According to r²SCAN, HfZr5C6 (C2/m) (under biaxial strain of +2.25% in the (100) plane) has a lattice constant a of 17.13 Å, a lattice constant b of 3.399 Å, a lattice constant c of 5.885 Å, a density of 7.293 g/cm³, a mean distance to the nearest neighbour of 2.368 Å and a shortest distance from C to its first shell of neighbours of 2.359 Å.
According to HSE06+D3(BJ), C48H20I4 (P-1) (remark: doubtful: it includes the strain energy of another functional's geometry) has a formation energy of 0.05 eV per atom.
At the PET-OMat-S (machine-learned potential) level, UCo2Si2 (P4/nmm) (remark: without LO-TO splitting) shows a highest zone-center phonon frequency of 414 cm⁻¹.
At the HSEsol level, C16H4Br4N4 (P-1) (under biaxial strain of +3.6% in the (100) plane) shows a calculated smallest direct gap of 2.398 eV and a hole mass (harmonic mean over directions) of 2.006 m_e.